| crystal | symmetry | functional | result |
|---|---|---|---|
| Gd6PoO12 | R-3 | r²SCAN shifted to the HSE06 gap | refractive index at long wavelengths 2.06; electronic permittivity 4.24; refractive index at 589 nm 2.13; birefringence at long wavelengths 0.011; birefringence at 589 nm 0.008; onset of direct absorption at 1 per μm 2.78 eV |
| BaSrCdSbP | Cmc21 | r²SCAN+rVV10 shifted to the HSE06 gap | refractive index at long wavelengths 3.07; electronic permittivity 9.42; refractive index at 589 nm 3.62; birefringence at long wavelengths 0.068; birefringence at 589 nm 0.201; onset of direct absorption at 1 per μm 1.35 eV |
| Ra2PoSe2 | I4/mmm | r²SCAN+rVV10 shifted to the HSE06 gap | refractive index at long wavelengths 2.59; electronic permittivity 6.70; refractive index at 589 nm 2.89; birefringence at long wavelengths 0.677; birefringence at 589 nm 0.994; onset of direct absorption at 1 per μm 2.45 eV |
| C8H16N2O3 | P-1 | r²SCAN+rVV10 shifted to the HSE06 gap | refractive index at long wavelengths 1.60; electronic permittivity 2.56; refractive index at 589 nm 1.62; birefringence at long wavelengths 0.105; birefringence at 589 nm 0.114; Abbe number 56 |
| Rb2EuBr4 | Pbam | r²SCAN+rVV10 shifted to the HSE06 gap | refractive index at long wavelengths 1.64; electronic permittivity 2.68; refractive index at 589 nm 1.66; birefringence at long wavelengths 0.016; birefringence at 589 nm 0.022; Abbe number 32 |
| C6H16N2O6P2Pb | C2/c | r²SCAN shifted to the HSE06 gap+SOC | refractive index at long wavelengths 1.71; electronic permittivity 2.91; refractive index at 589 nm 1.73; birefringence at long wavelengths 0.038; birefringence at 589 nm 0.040; Abbe number 39 |
| SrCaAsBr | R3m | r²SCAN+rVV10 shifted to the HSE06 gap | refractive index at long wavelengths 2.35; electronic permittivity 5.54; refractive index at 589 nm 2.72; birefringence at long wavelengths 0.035; birefringence at 589 nm 0.193; onset of direct absorption at 1 per μm 2.21 eV |
| Cs3Pm2DySe6 | C2/m | r²SCAN+rVV10 shifted to the HSE06 gap | refractive index at long wavelengths 2.29; electronic permittivity 5.23; refractive index at 589 nm 2.44; birefringence at long wavelengths 0.084; birefringence at 589 nm 0.119; Abbe number 10 |
| UH4I5 | I4 | r²SCAN+rVV10 shifted to the HSE06 gap | refractive index at long wavelengths 2.11; electronic permittivity 4.47; refractive index at 589 nm 2.47; birefringence at long wavelengths 0.091; birefringence at 589 nm 0.508; onset of direct absorption at 1 per μm 1.63 eV |
| RbTmMo2O8 | C2/c | r²SCAN shifted to the HSE06 gap | refractive index at long wavelengths 2.16; electronic permittivity 4.67; refractive index at 589 nm 2.23; birefringence at long wavelengths 0.059; birefringence at 589 nm 0.064; Abbe number 24 |
| antimony thiophosphate (SbPS4) | C2221 | r²SCAN+rVV10 shifted to the HSE06 gap | refractive index at long wavelengths 2.64; electronic permittivity 6.98; refractive index at 589 nm 2.89; birefringence at long wavelengths 0.207; birefringence at 589 nm 0.259; Abbe number 7.7 |
| alpha-caesium bifluoride | - | r²SCAN shifted to the HSE06 gap | refractive index at long wavelengths 1.45; electronic permittivity 2.09; refractive index at 589 nm 1.45; birefringence at long wavelengths 0.011; birefringence at 589 nm 0.011; Abbe number 94 |